According to HSE06, the potassium hydrogen cyanamide (010) surface [P2₁2₁2₁] (H-terminated, with H and CN₂ beneath, from the bulk band edges) has an ionization potential of 5.5 eV.
At the HSE06 level, the (010) surface of BaMnO2Se [Cmcm] (ending in Se over Ba, from the bulk band edges) shows an ionization potential of 5.8 eV.
According to r2SCAN+U, the Ba2 Co1 F6 (102) surface [I4/mmm] (terminated by a half-occupied layer of F, with Ba beneath, from the bulk band edges) has an ionization potential of 6.2 eV.
According to r²SCAN, the bixbyite indium(III) oxide (110) surface (InO₂-terminated, with In₂O₂ beneath, from the bulk band edges) has an ionization potential of 6.3 eV. In the lab, In2O3 (Ia-3) shows an ionisation energy of 8.15 eV.
According to r2SCAN+rVV10, the (101) surface of Ba2HgS3 [Pnma] (ending in Ba over S, S and S, from the bulk band edges) has an ionization potential of 3.6 eV.
At the HSE06 level, the Cl6 Ho1 Na3 (101̄) surface [P2₁/c] (Cl-terminated, with Cl and Cl beneath, from the bulk band edges) (remark: 4f levels left out) shows an ionization potential of 8.8 eV.
At the HSE06 level, the Ge1 Se2 Sn1 (010) surface [Pmc2₁] (Sn-terminated, with 2 Se beneath, from the bulk band edges) shows an ionization potential of 4.6 eV.
According to r²SCAN, the Ag1 Au1 S4 (102) surface [P2/c] (terminated by 2 S, with AgAu beneath, from the bulk band edges) has an ionization potential of 5.7 eV.